DFT results

formula  space group  case  functional  remark  result
orthorhombic Ag3CuLaSi2  Amm2  biaxially strained by +1.5% in the (001) plane  r²SCAN  doubtful  energy relative to the unstrained structure 2.819 meV atom⁻¹
monoclinic TaTe2  C2/m  biaxially strained by +1.5% in the (100) plane  r2SCAN+D3(BJ)  -  density of electronic states g(E) within roughly 0.2 eV on either side of the Fermi level 0.375 states/eV per atom; energy relative to the unstrained structure 2.433 meV atom⁻¹; mean biaxial stress (tension positive) 0.945 GPa
trigonal Hf3ScC2Se2  P3m1  -  GGA-PBEsol  -  density of electronic states g(E) within roughly 0.2 eV on either side of the Fermi level 0.303 states/eV per atom
orthorhombic PbFe5  Cmmm  -  GGA-PBEsol  -  density ρ 10.32 g/cm3; average nearest-neighbor distance 2.467 Å; unit-cell parameter a 3.158 Å; b lattice parameter 12.07 Å; c lattice constant 4.107 Å; mean distance d_avg of the 8 nearest atoms from the Pb site 2.638 Å
rhombohedral Pd6Ba2GeAs  R-3m  -  MS-B86bl  -  calculated band gap 0.00 eV
monoclinic Zr3Cd2O8  C2/m  biaxially strained by +0.5% in the (010) plane  GGA-PBEsol  -  energy relative to the unstrained structure 0.359 meV atom⁻¹; mean biaxial stress (tension positive) 1.078 GPa
trigonal CoMnCsCl6  P312  -  HSE  -  calculated band gap 2.80 eV
orthorhombic Ti2LaLiO6  Amm2  -  LDA  -  calculated band gap 2.33 eV
hexagonal AlTi12Si5C6  P-62m  -  r²SCAN  -  density of electronic states g(E) within roughly 0.4 eV on either side of the Fermi level 0.365 states/eV per atom
monoclinic ZnAg2SiS4  Pc  under an applied pressure of 1.5 GPa  HSE  -  maximum first-shell Zn–neighbour separation r_max 2.357 Å; relative change in volume ΔV/V_0 -2.265 %
hexagonal CoMn2N  P-6m2  -  GGA-PBEsol  -  formation enthalpy -0.29 eV per atom
monoclinic Co3Ni2Mn  C2/m  -  HSE  -  calculated band gap 0.00 eV
orthorhombic Rh5Ta  Cmmm  biaxially strained by -0.5% in the (010) plane  r²SCAN  -  maximum first-shell Rh–neighbour separation r_max 2.784 Å; strain perpendicular to the (010) plane 0.473 %
HfZr3Se12  Cm  -  r²SCAN  -  calculated band gap 0.68 eV
tetragonal Au2La3  I4/mmm  -  GGA-PBEsol  -  formation enthalpy -0.59 eV per atom
hexagonal PtSc6Se2  P-62m  -  PET-OMAD-S (machine-learned potential)  without LO-TO splitting  highest phonon wavenumber at q = 0 (without LO–TO splitting) 272 1/cm
rhombohedral IrNb7  R-3m  -  SevenNet-l3i5 (machine-learned potential)  -  polycrystalline shear modulus in the Voigt-Reuss-Hill approximation 29.28 GPa; E_VRH 83.77 GPa; C11 240.1 GPa; C12 181.0 GPa; C13 181.6 GPa; C33 242.9 GPa
monoclinic AlWO4  C2/m  -  LC-ωPBE  -  calculated band gap 7.82 eV
triclinic C10H7P3  P-1  -  rVV10  -  frequency of the lowest Γ-point optical mode (negative values denote imaginary frequencies) 32.33 1/cm
tetragonal PtRu  P4/mmm  -  HSE  -  density of electronic states g(E) within roughly 0.2 eV on either side of the Fermi level 0.914 states/eV per atom; average Fermi velocity 7.283 10⁵ m/s
orthorhombic WIr3O8  Immm  -  r²SCAN  -  highest spin moment of any atom 0.358 Bohr magnetons
orthorhombic La2LiO3H  Immm  -  GGA-PBEsol  -  conduction-band effective mass 0.62 m_0
monoclinic ScLaNa2Te4  P2/m  -  GGA-PBEsol  -  bulk modulus B_0 32 GPa
orthorhombic ZnCs2ClI3  Immm  -  PET-OMat-S (machine-learned potential)  -  bulk modulus B_0 10 GPa
tetragonal ZrFeMnGe2  I-4m2  under an applied pressure of 1.5 GPa  LDA  -  density of electronic states g(E) within roughly 0.2 eV on either side of the Fermi level 0.699 states/eV per atom; DOS spin polarization near E_F -33.43 %; highest spin moment of any atom 2.145 Bohr magnetons
AlSiO3  P-31m  +0.5% biaxial strain in the (0001) plane  vdW-DF2  -  calculated smallest valence-to-conduction band gap at the same k-point 5.082 eV
monoclinic NiPd2IrSi4  Pm  -  N12-SX  -  calculated band gap 0.00 eV
tetragonal Al2Ag5  I4/mmm  under an applied pressure of 2.5 GPa  r²SCAN  -  average volume per atom 16.2 Å³/atom
tetragonal Rh2V5Ta  P-4m2  biaxially strained by +2% in the (001) plane, cell otherwise fixed  BEEF-vdW  doubtful: the average over energy may be far from the value at the Fermi level itself, and can even change the other way  density of electronic states g(E) within roughly 0.2 eV on either side of the Fermi level 0.903 states/eV per atom
rhombohedral V2Mo2C3  R3m  -  revTPSS  -  density of electronic states g(E) within roughly 0.2 eV on either side of the Fermi level 0.585 states/eV per atom
Fe6ZnSi  P-6m2  -  GGA-PBEsol  -  magnetic moment 1.51 μB per atom
tetragonal GaFeO4  I41md  biaxially strained by +0.8% in the (001) plane  GGA-PBEsol  -  calculated band gap 0.00 eV